Calculated properties

AlPdO2 (R-3m, rhombohedral), (01-12) facet / r2SCAN meta-GGA / work function: 4.99 eV
CuNi7Si4 (Pm, monoclinic) / r2SCAN meta-GGA / density: 7.54 g/cm³ / energy above competing phases: 11 meV/atom / cohesive energy: 5.06 eV/atom / states at Fermi level: 0.41 per eV per atom
calcium dioxide (CaO2) (I4/mcm, tetragonal) / r²SCAN+rVV10 / bulk modulus: 126 GPa
Zr6PaGdO16 (I-4m2, tetragonal) / r2SCAN meta-GGA (remark: the magnetic order is undecided) / largest atomic moment: 6.87 μB / magnetisation: 0.29 T / lead of parallel spins over the best other order: -1 meV per magnetic atom
YCo (R-3m), elements: metals / r2SCAN meta-GGA (remark: another defect is cheaper) / energy of the cheapest swap of two unlike atoms: 4.47 eV
AlLaN2 (I-42d, tetragonal) / HSE06 hybrid DFT / calculated least direct gap: 3.41 eV
Ca3Ge2S2 (R-3m, rhombohedral) / r2SCAN meta-GGA / shear modulus: 42 GPa / Young's modulus: 101 GPa
As6S5 (P1) / HSE06 hybrid DFT / calculated band gap: 1.94 eV
CaPbBi2Mn4Al2O16 (P1) / r²SCAN+U+rVV10 / net moment: 0.00 μB per atom
ZrNb2C2 (R-3m) / r2SCAN meta-GGA / density: 7.29 g/cm³ / energy above competing phases: 3 meV/atom / cohesive energy: 7.51 eV/atom / states at Fermi level: 0.23 per eV per atom
Y23CuAl8O48 (Pm) / r2SCAN meta-GGA / net moment: 0.00 μB per atom
AlGa2Zr (P4/mmm, tetragonal), interstitial H / r2SCAN meta-GGA / binding energy of one added H atom: -0.90 eV / volume that one added H atom takes up: 3.6 Å³ / change of the cell's net moment with one H atom added: 0.00 μB